Relaxed structures from a DFT study of Bi on Ge's site next to interstitial H in Ge (Fd-3m); at the measured lattice

They can include metastable forms, forms that only their symmetry keeps from distorting, and reference structures, such as a clean host or a free molecule. Many lattices were held, and may come from another functional. Learned potentials proposed many of the starting structures, and made any amorphous part.

A supercell with the defect (1 Bi, 63 Ge and 1 H atoms), relaxed in r2SCAN:
65
Lattice="-11.3141 0.0001 0 -0.0001 11.3155 0 0 0 -11.3156" pbc="T T T"
Ge -10.585 0.654 -10.556
Ge -4.946 0.714 -10.615
Ge -7.756 3.549 -10.601
Ge -2.175 3.558 -10.556
Ge -10.594 6.387 -10.601
Ge -4.935 6.37 -10.589
Ge -7.773 9.208 -10.589
Ge -2.114 9.198 -10.615
Ge -6.359 2.12 -9.193
Ge -0.7 2.129 -9.195
Ge -9.193 4.95 -9.195
Ge -3.574 4.951 -9.155
Ge -6.356 7.788 -9.198
Ge -0.71 7.785 -9.193
Ge -9.192 10.57 -9.155
Ge -3.528 10.616 -9.202
Ge -7.774 0.688 -7.793
Ge -2.115 0.714 -7.785
Ge -10.606 3.538 -7.774
Ge -4.97 3.524 -7.759
Ge -7.776 6.368 -7.79
Ge -2.141 6.369 -7.793
Ge -10.619 9.174 -7.759
Ge -4.944 9.2 -7.785
Ge -9.174 2.108 -6.393
Ge -3.534 2.12 -6.371
Ge -6.356 4.969 -6.374
Ge -0.721 4.97 -6.393
Ge -9.174 7.788 -6.374
Ge -3.532 7.788 -6.373
Ge -6.356 10.612 -6.373
Ge -0.709 10.61 -6.371
Ge -10.594 0.7 -4.972
Ge -4.935 0.688 -4.956
Ge -7.714 3.489 -5.016
Ge -2.128 3.549 -4.972
Ge -10.654 6.43 -5.016
Ge -4.94 6.368 -4.953
Ge -7.776 9.204 -4.953
Ge -2.14 9.209 -4.956
Ge -0.784 2.045 -3.599
Ge -6.336 2.108 -3.556
Ge -6.355 7.788 -3.553
Ge -0.721 7.807 -3.556
Ge -3.535 4.95 -3.535
Ge -9.193 10.609 -3.535
Ge -3.575 10.569 -3.536
Bi -9.404 4.74 -3.325
Ge -7.757 0.7 -2.135
Ge -2.176 0.653 -2.143
Ge -4.956 3.538 -2.124
Ge -7.714 6.43 -2.074
Ge -2.129 6.387 -2.135
Ge -10.606 9.188 -2.123
Ge -4.971 9.173 -2.109
Ge -11.114 3.03 -1.615
Ge -3.536 2.129 -0.714
H -0.71 2.119 -0.704
Ge -6.336 4.971 -0.693
Ge -9.173 7.808 -0.693
Ge -3.535 7.785 -0.705
Ge -6.358 10.609 -0.705
Ge -0.7 10.608 -0.714
Ge -9.127 2.046 -0.631
Ge -0.783 5.016 -0.631

A supercell with the defect (1 Bi, 63 Ge and 1 H atoms), relaxed in HSE06:
65
Lattice="-11.3141 0.0001 0 -0.0001 11.3155 0 0 0 -11.3156" pbc="T T T"
Ge -10.588 0.655 -10.556
Ge -4.947 0.712 -10.613
Ge -7.758 3.549 -10.602
Ge -2.174 3.556 -10.557
Ge -10.594 6.386 -10.602
Ge -4.939 6.37 -10.594
Ge -7.774 9.205 -10.594
Ge -2.117 9.197 -10.613
Ge -6.358 2.122 -9.194
Ge -0.702 2.127 -9.196
Ge -9.192 4.951 -9.196
Ge -3.57 4.956 -9.159
Ge -6.357 7.786 -9.199
Ge -0.707 7.786 -9.194
Ge -9.187 10.574 -9.159
Ge -3.53 10.614 -9.2
Ge -7.775 0.693 -7.791
Ge -2.117 0.712 -7.783
Ge -10.606 3.537 -7.777
Ge -4.967 3.528 -7.763
Ge -7.777 6.367 -7.789
Ge -2.136 6.369 -7.791
Ge -10.615 9.177 -7.763
Ge -4.947 9.197 -7.783
Ge -9.176 2.113 -6.391
Ge -3.535 2.122 -6.371
Ge -6.355 4.969 -6.374
Ge -0.716 4.968 -6.391
Ge -9.175 7.789 -6.374
Ge -3.53 7.786 -6.372
Ge -6.357 10.614 -6.371
Ge -0.707 10.61 -6.371
Ge -10.594 0.702 -4.97
Ge -4.938 0.693 -4.955
Ge -7.717 3.494 -5.013
Ge -2.127 3.549 -4.97
Ge -10.649 6.427 -5.013
Ge -4.941 6.367 -4.953
Ge -7.776 9.203 -4.953
Ge -2.136 9.205 -4.955
Ge -0.782 2.047 -3.6
Ge -6.339 2.113 -3.553
Ge -6.355 7.789 -3.553
Ge -0.716 7.805 -3.553
Ge -3.533 4.951 -3.537
Ge -9.192 10.611 -3.537
Ge -3.571 10.573 -3.541
Bi -9.403 4.741 -3.326
Ge -7.759 0.701 -2.135
Ge -2.174 0.655 -2.141
Ge -4.953 3.537 -2.123
Ge -7.716 6.427 -2.079
Ge -2.128 6.385 -2.135
Ge -10.606 9.191 -2.123
Ge -4.967 9.177 -2.114
Ge -11.124 3.019 -1.604
Ge -3.534 2.128 -0.713
H -0.725 2.105 -0.688
Ge -6.339 4.968 -0.698
Ge -9.175 7.805 -0.698
Ge -3.535 7.786 -0.708
Ge -6.358 10.61 -0.707
Ge -0.702 10.61 -0.713
Ge -9.129 2.047 -0.632
Ge -0.782 5.015 -0.632

A supercell with the defect (1 Bi, 63 Ge and 1 H atoms), relaxed in PBEsol:
65
Lattice="-11.3141 0.0001 0 -0.0001 11.3155 0 0 0 -11.3156" pbc="T T T"
Ge -10.589 0.655 -10.556
Ge -4.946 0.713 -10.614
Ge -7.755 3.551 -10.603
Ge -2.174 3.555 -10.557
Ge -10.593 6.389 -10.603
Ge -4.937 6.371 -10.594
Ge -7.773 9.208 -10.594
Ge -2.115 9.198 -10.614
Ge -6.357 2.123 -9.195
Ge -0.7 2.129 -9.197
Ge -9.191 4.952 -9.198
Ge -3.571 4.957 -9.159
Ge -6.356 7.788 -9.2
Ge -0.706 7.787 -9.195
Ge -9.187 10.573 -9.159
Ge -3.53 10.614 -9.2
Ge -7.773 0.692 -7.792
Ge -2.116 0.713 -7.785
Ge -10.605 3.538 -7.777
Ge -4.969 3.528 -7.76
Ge -7.776 6.368 -7.79
Ge -2.136 6.37 -7.793
Ge -10.616 9.175 -7.76
Ge -4.946 9.198 -7.783
Ge -9.173 2.115 -6.392
Ge -3.533 2.123 -6.372
Ge -6.357 4.97 -6.372
Ge -0.714 4.971 -6.392
Ge -9.173 7.787 -6.372
Ge -3.529 7.787 -6.372
Ge -6.356 10.615 -6.372
Ge -0.706 10.612 -6.372
Ge -10.593 0.703 -4.973
Ge -4.937 0.693 -4.957
Ge -7.72 3.495 -5.01
Ge -2.126 3.551 -4.973
Ge -10.648 6.424 -5.01
Ge -4.94 6.368 -4.954
Ge -7.775 9.204 -4.954
Ge -2.136 9.207 -4.957
Ge -0.784 2.045 -3.602
Ge -6.337 2.115 -3.557
Ge -6.357 7.787 -3.554
Ge -0.715 7.807 -3.557
Ge -3.532 4.952 -3.538
Ge -9.191 10.612 -3.538
Ge -3.572 10.572 -3.542
Bi -9.426 4.717 -3.302
Ge -7.755 0.702 -2.137
Ge -2.175 0.654 -2.139
Ge -4.953 3.539 -2.124
Ge -7.72 6.423 -2.079
Ge -2.127 6.388 -2.137
Ge -10.605 9.191 -2.124
Ge -4.97 9.174 -2.113
Ge -11.128 3.015 -1.6
Ge -3.534 2.129 -0.714
H -0.74 2.089 -0.673
Ge -6.336 4.971 -0.699
Ge -9.172 7.808 -0.699
Ge -3.533 7.787 -0.709
Ge -6.357 10.611 -0.709
Ge -0.7 10.611 -0.714
Ge -9.125 2.046 -0.631
Ge -0.783 5.019 -0.632

A supercell with the defect (1 Bi, 63 Ge and 1 H atoms), relaxed in RPBE:
65
Lattice="-11.3141 0.0001 0 -0.0001 11.3155 0 0 0 -11.3156" pbc="T T T"
Ge -10.583 0.649 -10.551
Ge -4.944 0.715 -10.616
Ge -7.754 3.556 -10.606
Ge -2.18 3.56 -10.551
Ge -10.587 6.389 -10.606
Ge -4.935 6.371 -10.596
Ge -7.772 9.209 -10.596
Ge -2.114 9.2 -10.616
Ge -6.359 2.123 -9.198
Ge -0.699 2.13 -9.198
Ge -9.192 4.951 -9.197
Ge -3.579 4.957 -9.15
Ge -6.354 7.79 -9.203
Ge -0.706 7.785 -9.198
Ge -9.187 10.565 -9.15
Ge -3.529 10.616 -9.201
Ge -7.773 0.694 -7.794
Ge -2.114 0.714 -7.786
Ge -10.605 3.538 -7.777
Ge -4.974 3.524 -7.755
Ge -7.773 6.37 -7.795
Ge -2.134 6.37 -7.794
Ge -10.619 9.17 -7.755
Ge -4.945 9.199 -7.785
Ge -9.169 2.119 -6.391
Ge -3.53 2.123 -6.371
Ge -6.359 4.976 -6.37
Ge -0.71 4.974 -6.391
Ge -9.168 7.785 -6.37
Ge -3.526 7.79 -6.374
Ge -6.354 10.618 -6.374
Ge -0.706 10.614 -6.371
Ge -10.587 0.705 -4.974
Ge -4.935 0.695 -4.957
Ge -7.725 3.508 -5.004
Ge -2.123 3.556 -4.974
Ge -10.636 6.419 -5.005
Ge -4.935 6.37 -4.956
Ge -7.773 9.209 -4.956
Ge -2.134 9.209 -4.957
Ge -0.785 2.044 -3.606
Ge -6.338 2.119 -3.56
Ge -6.359 7.785 -3.56
Ge -0.71 7.806 -3.56
Ge -3.533 4.951 -3.537
Ge -9.192 10.611 -3.537
Ge -3.58 10.564 -3.541
Bi -9.441 4.703 -3.288
Ge -2.181 0.648 -2.144
Ge -7.755 0.705 -2.142
Ge -4.954 3.538 -2.124
Ge -7.726 6.418 -2.092
Ge -2.124 6.389 -2.142
Ge -10.605 9.19 -2.124
Ge -4.975 9.169 -2.109
Ge -11.14 3.004 -1.589
Ge -3.532 2.13 -0.715
H -0.747 2.083 -0.666
Ge -6.337 4.975 -0.704
Ge -9.169 7.806 -0.704
Ge -3.53 7.785 -0.709
Ge -6.358 10.614 -0.709
Ge -0.699 10.612 -0.715
Ge -9.121 2.045 -0.63
Ge -0.784 5.022 -0.63
